Calculated properties

tetragonal Mg$_4$Ir$_5$Ga$_3$ (space group I$\bar{4}$m2, no. 119) | DFT (r2SCAN) | calculated band gap: 0.0 eV
monoclinic Be$_2$TcN$_3$ (space group Cm, no. 8) | DFT (r2SCAN) | calculated band gap: 0.0 eV
rhombohedral YBiTeSe$_2$ (space group R3m, no. 160) | hybrid DFT (HSE06) | calculated band gap: 1.4 eV
LiCdI3 (space group P-3m1) | hybrid DFT (HSE06) | calculated band gap: 2.2 eV